DFT results

At the DFT (r2SCAN) level, Mn substituting for Ru at the Σ5 (310)[001] symmetric tilt grain boundary in CsCl-type RuAl (one solute atom per 0.84 nm²) (remark: not checked against measurements) shows a minimum segregation energy over all sites, relative to a substitutional site in bulk RuAl (negative if bound) of -0.40 eV.
According to DFT-PBEsol, Cl substituting for Al at the coincidence interface of RuAl(110) with Si-terminated 3C-SiC(111) (solute coverage 1 atom per 1.64 nm², 13:20 coincidence cell, 16.1° rotation, SiC strained 0.8% and -1.3%) (remark: not checked against measurements; an idealized interface, with no sites tried inside the SiC) has a minimum segregation energy over all sites, relative to a substitutional site in bulk RuAl (negative if bound) of -2.10 eV.
According to DFT (r2SCAN), Cl substituting for Al at the metastable form of the coincidence interface of RuAl(110) with O-terminated α-quartz SiO2(0001) (solute on an Al site 0.7 Å from the interface, one per 1.26 nm², 10:6 cell match, 0° rotation, SiO₂ strain 1.1% and -1%) (remark: not checked against measurements; an idealized interface, with no sites tried inside the SiO2; the partner has distorted; the clean interface may be only metastable; may not be fully relaxed; the host has moments that may be an artifact; the interface was relaxed in a higher electronic state; the solute relaxes over 1 Å off that site) has a solute segregation energy, referenced to a substitutional site in bulk RuAl (negative values favour segregation) of -3.46 eV.
At the DFT (r2SCAN) level, Cl-for-Ru substitution at the CSL interface of RuAl(110) and TiN(111) (Ti-terminated) (solute on an Ru site 1.0 Å from the interface, one per 1.64 nm², 13:21 cell match, 11.3° rotation, TiN strain 1.7% and -1.2%) (remark: not checked against measurements; an idealized interface, with no sites tried inside the TiN) shows a solute segregation energy, referenced to a substitutional site in bulk RuAl (negative values favour segregation) of -1.12 eV.